crystal, space group, case, theory, CBM depth below vacuum [eV]
wurtzite AlP, P63mc, "(10-10) surface, 10.1 Å film", r2SCAN meta-GGA, 3.79
(0 1 0) ordered Ge0.5Si0.5O2 surface, #65, slab thickness = 6.1 Å, DFT (PBEsol), 5.50